First-principles data

formula	space group	case	theory	length of the most stretched Ru–Ru bond at 0% tensile strain [Å]	length of the most stretched Ru–Ru bond at 1% tensile strain [Å]	length of the most stretched Ru–Ru bond at 2.5% tensile strain [Å]
Ru	Fm-3m, No. 225	stretched along [221], otherwise unconstrained	r2SCAN	2.676	2.701	2.739